Calculated properties

When the reaction O-SiH(NMe2)2* → O-SiH2(NMe2)* + MeN=CH2 (β-hydride elimination; following O-H* + SiH(NMe2)3 → O-SiH(NMe2)2* + HNMe2; the grafted Si is bonded to one O of the surface) on hydroxylated (101) surface of α-cristobalite SiO2, 4.9 OH nm⁻², all single silanols (1.63 nm² cell) is calculated with transition-state theory on ωB97M-V//r2SCAN+rVV10 (remark: not checked against measurements; a lower path may exist), the log10 of k in 1/s for the activated step at a temperature of 100 °C is -30.2, the log10 of k in 1/s for the activated step at a temperature of 200 °C is -21.2, the log10 of k in 1/s for the activated step at a temperature of 300 °C is -15.4 and the log10 of k in 1/s for the activated step at a temperature of 400 °C is -11.2.
We ran r2SCAN ΔSCF on an O atom (neighbours Zn at 1.87 Å (which has 4 O), Zn at 1.87 Å (4 O), Zn at 1.93 Å (4 O)) in a-InGaZnO (In:Ga:Zn = 5:1:6) (defect-free, quenched sample 3) (remark: not checked against measurements; a learned potential made the glass) and found that its XPS chemical shift ΔE_b of the O 1s level relative to its mean in the defect-free film is -0.65 eV.
We ran r2SCAN+rVV10 on rescaled r2SCAN geometries on sulfur at an interstitial site in Mo (space group #229) (most stable site, S next to 6 Mo, S taken from S2 gas) (remark: not checked against measurements) and found that its solution energy without ZPE correction is 3.25 eV and its energy of dissolution (r2SCAN ZPVE included) is 3.31 eV.
When the etch step *Co + *Br → CoBr(g) (the Co is an adatom, and takes Br from the terrace) on Co(0001) whose terrace holds 1.2 Br atoms per nm² (0.84 nm² cell) is calculated with transition-state theory on RPBE//r2SCAN+rVV10 (remark: not checked against measurements; the products lie above the transition state), the log10 of the rate constant of the barrier-crossing step at 25 °C, with k in s⁻¹ is 8.3, the log10 of the rate constant of the barrier-crossing step at 250 °C, with k in s⁻¹ is 10.1 and the log10 of the rate constant of the barrier-crossing step at 600 °C, with k in s⁻¹ is 11.1.